First-principles data

HSE06 hybrid DFT gives CuKO2 (Cmcm) a magnetic moment per atom of 0.00 μB/atom. r2SCAN meta-GGA predicts that Ga4O9Sb2 (Pbam) has a magnetic moment per atom of 0.00 μB/atom. HSE06 hybrid DFT gives BCu2InSe4 (I-4) a magnetic moment per atom of 0.00 μB/atom. r2SCAN+rVV10 predicts that CaCdO2 (R-3m) has a magnetic moment per atom of 0.00 μB/atom. r2SCAN+rVV10 gives Y8C3O2 (C2/m) a magnetic moment per atom of 0.00 μB/atom. HSE06+D3 predicts that Bi3InS6 (P21/m) has a magnetic moment per atom of 0.00 μB/atom. r2SCAN meta-GGA gives CaPdZn (Pnma) a magnetic moment per atom of 0.00 μB/atom. r2SCAN meta-GGA predicts that La3Si2 (P4/mbm) (remark: the magnetic order is undecided) has a magnetic moment per atom of 0.15 μB/atom. r2SCAN meta-GGA gives ordered Ag2MgGe0.875Si0.125O4 (I-4) a magnetic moment per atom of 0.00 μB/atom. r2SCAN+rVV10 predicts that Ba4KOSb3 (I4/mcm) has a magnetic moment per atom of 0.00 μB/atom. r2SCAN meta-GGA predicts that MgOY3 (Pm-3m) has a magnetic moment per atom of 0.00 μB/atom. r2SCANh gives HfN4Zr2 (Cmcm) a magnetic moment per atom of 0.00 μB/atom.